First-principles data

reaction HCl* → Cl* + H* on MnP-type RhSi(011)
functional: non-spin-polarized r2SCAN+rVV10//rev-vdW-DF2 in VASP
remark: the same calculation in rev-vdW-DF2 missed its lab check; these minima needn't be the lowest
forward energy barrier measured from the nearest reactant-side minimum along the reaction path: 0.115 eV
ETS − E(local minimum just after the TS): 1.557 eV

non-crystalline InGaZnO₄, Zn atom (bonded to 4 O; 3.32 Å from the defect) at an O vacancy holding one H (charge +1; as H on metal; the missing O was bonded to 1 In and 3 Zn; nearest metals Zn at 1.9 Å, Zn at 2.0 Å, In at 2.0 Å, Zn at 2.8 Å and Zn at 3.3 Å)
functional: r²SCAN
remark: not checked against measurements; a learned potential made the glass; includes a lasting rearrangement of the glass; without the cell's charged background, about 0.2 eV higher per unit of positive charge; with the core hole its sign may differ
ΔEB(Zn 1s, initial state) with respect to the pristine-film Zn average: -0.01 eV
initial-state contribution to the Zn 1s binding energy shift, referenced to the same atom with no defect present: -0.03 eV

the reaction SiH2F* → SiH2* + F* on Si-terminated Mo5Si3(110)
functional: harmonic transition-state theory on RPBE//rev-vdW-DF2
log10 k_fwd (s⁻¹) at 200 °C: -0.8
log10 k_fwd (s⁻¹) at 300 °C: 1.5
log10 k_fwd (s⁻¹) at 400 °C: 3.2
log₁₀(k_−1/s⁻¹), reverse step, per site with θ = 1 for each reacting adsorbate, T = 300 °C: 5.9

the reaction Al(N(CH3)2)2Cl* → Al(N(CH3)2)2* + Cl* on Al/Sc-terminated Al3Sc(111)
functional: optB88-vdW//rev-vdW-DF2
remark: the same calculation in rev-vdW-DF2 missed its lab check
forward activation barrier from the adsorbed reactant: 0.49 eV
transition-state level on the energy profile, with the gas-phase reactant as zero: -1.73 eV

regular Al-O bond near the interface of Al2O3 on Ge(001), 0.9 Å into the amorphous Al2O3 from interface 1, the upper (001) face of Ge against Al2O3, total charge 0, reaction: Al-O + H2 → Al-H + H-O
functional: HISS
remark: one path at one site in one model; not checked against measurements
formation energy of the initial state from the neutral site and gas-phase H₂: 0.10 eV
transition-state energy relative to the isolated neutral site and gas-phase H₂: 2.33 eV
FS energy referenced to the separated reactants, neutral site and gas-phase H₂: 2.24 eV

amorphous SiO₂ bearing 4.1 OH groups per square nanometer, C atom (in a molecule with no bond to the surface; bonded to 2 H, O and C) of intact adsorbed SiMe3(OEt), adsorbed at an areal density of 0.69/nm²
functional: HSE06 ΔSCF on r2SCAN+rVV10 geometries
remark: not checked against measurements; one small patch, and a learned potential made the glass; the surface is metastable, as it has a lower form
core-level C 1s binding-energy shift (relative to C bonded to 2 H, O and C in gaseous SiMe3(OEt)): -0.05 eV

θ-Al₂O₃, Al vacancy (V_Al), -1 charge state, S = 1, 4-fold coordinated Al site, average Al–O bond length 1.77 Å, near-C2h symmetry
functional: DD-PBE0 on HSE06 geometries
total spin population on the Al atoms: -0.02 electrons
total spin population on the O atoms: 2.02 electrons

amorphous SiC:H with a hydrogen content of 42 at.% (simulation cell Si₄₀C₄₄H₆₀), one He atom
functional: r2SCAN+rVV10
remark: not checked against measurements; the glass is a bond-switching model
ΔE_sol (free gas → lowest-energy site, negative if exothermic, median over 5 cells): -0.02 eV
ZPE-corrected solution energy at the most stable site (relative to the free gas, negative if bound, median of 5 cells): 0.01 eV

oxygen interstitial in the subsurface region of Al₃Ta(110) (Al-terminated), O coverage 10.0 atoms/nm² (7 per cell), most weakly bound atom at its most stable site 2.15–5 Å below the surface, the rest staying adsorbed
functional: rev-vdW-DF2
vertical position of O above the clean surface's outermost atoms: -3.42 Å
nearest O–Al separation: 1.86 Å
nearest O–Ta separation: 2.15 Å
shortest distance from this oxygen atom to another oxygen atom of the layer: 4.57 Å
q_Bader(O): -1.75 e

H/Si(001)-(2×1), H-covered everywhere but the reaction site, reaction B2H6(g) → BH3* + BH3(g) (dissociative adsorption; one BH3 stays on the C atom) at the two atoms of one dimer (bare Si and bare C), in-plane supercell area 2.36 nm²
functional: rev-vdW-DF2//r2SCAN+rVV10
remark: not checked against measurements; other bonds change too
reaction energy after desorption of the gaseous product, relative to the separated reactants: -0.44 eV

ordered Hf₀.₅Zr₀.₅O₂ [Cmmm], interstitial B atom (Bᵢ)
functional: r2SCAN with HSE06 band edges
remark: a lower state may be missing; an unsure finite-size correction; the carriers may be the host's own; a charge may not be stable; the host's gap may be too narrow; the carriers probably lie mostly on the host's atoms
transition level (4−/5−) above Ev: 4.89 eV
transition level (4−/5−) below Ec: 0.41 eV

gaseous Al(MeCp)Me2, name: dimethyl(methylcyclopentadienyl)aluminium
functional: ωB97M-V//ωB97X-D3(BJ)
remark: not checked against measurements; the ion is at best metastable
adiabatic electron affinity (rearranged anion): -0.19 eV
vertical detachment energy of the rearranged anion: 0.94 eV

(2×1)-reconstructed Si(100) surface with each dimer atom capped by a single H, band of the rock of CH3 bonded to O (4 modes per cell) at the reacting site after the step Si-H* + Si(nPr)(OMe)3 → Si-Si(nPr)(OMe)2* + MeOH, 1.2 nm² per periodic cell
functional: PBEsol
remark: not checked against measurements; the product may have lower forms
per-cell infrared absorption intensity for light polarized normal to the surface: 5.2 km/mol

amorphous In-Ga-Zn oxide (In:Ga:Zn = 1:1:2), O atom (bonded to 1 In and 3 Zn at 1.94 to 2.20 Å), defect-free, quenched sample 1
functional: r2SCAN with semicore states
remark: such values missed their lab check; a learned potential made the glass; the sign means little, as η is near 1
¹⁷O NMR quadrupolar coupling parameter C_Q: -1.66 MHz

pristine Cu(111), dichlorobis(cyclopentadienyl)hafnium adsorbed on a full inhibitor layer of acetic acid (bound by AcOH → C2H3O2* + ½ H2; 6.7 per nm²), surface cell area 1.48 nm², p = 10 Pa
functional: transition-state theory on optB88-vdW//r2SCAN+rVV10
remark: not checked against measurements; with estimated vibrations
log10 of the equilibrium fractional coverage of the molecular (non-dissociated) precursor state at 250 °C, ignoring its reactions: -9.3

hydroxyl-covered monoclinic HfO₂(1̄11) with OH densities of 2.3 nm⁻² (terminal) and 2.3 nm⁻² (bridging), Cl atom (bonded to Si, and to Hf of the surface; one of 3 alike) of intact adsorbed Si2Cl6, adsorbed at an areal density of 0.76/nm²
functional: PBEsol ΔSCF on r2SCAN+rVV10 geometries
remark: its lab check passed, but had no case like this; partly dissociated, with a bond stretched by over 18%; at best metastable, as a reacted form is lower
Cl 2p3/2 XPS peak position on a binding-energy scale zeroed at the adsorbate-free surface's vacuum level and calibrated with one measured line: 203.59 eV